Calculated properties

With PBEsol+D3, we obtain for Li2Sr6SbAsO12 in R-3 a directionally averaged hole effective mass (harmonic mean) of 2.086 m_e.
Calculations on LiBiI4 in Imma with LDA (remark: doubtful) yield a directionally averaged hole effective mass (harmonic mean) of 1.135 m_e.